Calculated properties

tetragonal Mg₂SeS (P4/mmm) (superlattice period 1 + 1) was studied in GLLB-SC, where its theoretical Eg equals 4.47 eV.

An atomically thin sheet of Zn₂PBr was studied in HSE, where its theoretical Eg equals 1.27 eV.

YTaSiGe (Pmc21) (1 + 1 superlattice) was studied in r2SCAN+rVV10, where its theoretical Eg equals 0.00 eV.

Within HSE, a sheet of WTe2 (two layers, turned 180°, Te over a hollow) is found to have a theoretical Eg of 1.62 eV.